Calculated properties

otherwise H-covered Si(001)-2×1, reaction SiH2* → Si* + H2(g) (elimination from an adsorbed fragment; the group's H leaves with one of its own H atoms) bridging the two atoms of one dimer (Si and Si), 2.36 nm² cell; HSE06-D3(BJ)//r²SCAN+rVV10 with a ωB97M-V cluster correction (remark: not checked against measurements; a higher saddle may lie on the way); activation barrier: 2.03 eV; reverse barrier (from an intermediate): 1.47 eV
SiOCH model surface of methylated a-SiO<sub>2</sub> (2.8 Si-CH<sub>3</sub>/nm², 1.4 OH/nm²), reaction O-H* + Mo(MeCp)(CO)2(NO) → O-Mo(CO)2(NO)* + MeCpH (Mo(MeCp)(CO)2(NO) = dicarbonyl(methylcyclopentadienyl)(nitrosyl)molybdenum), 1.45 nm² cell; optB88-vdW//r²SCAN+rVV10 (remark: r2SCAN+rVV10 missed its lab check on barriers; one patch of a glass that a learned potential made; the slab may have a lower form); activation barrier (from the adsorbed state): 1.35 eV; transition-state energy (relative to the separated reactants): 0.31 eV
otherwise H-covered Si0.5Ge0.5(001)-2×1, strained to the lattice of Si (−2.0%), reaction SiHCl3(g) → SiHCl2* + Cl* (dissociative adsorption; SiHCl2 goes to the Ge atom and Cl to the Si atom) at the two atoms of one dimer (bare Si and bare Ge), 2.36 nm² cell; RPBE//r²SCAN+rVV10 (remark: r2SCAN+rVV10 missed its lab check on barriers; a barrierless path may exist; one random arrangement of the alloy); activation barrier (from the adsorbed state): 0.22 eV; transition-state energy (relative to the separated reactants): 0.59 eV; reverse barrier: 1.74 eV; overall barrier (largest rise from any state to a later one): 0.59 eV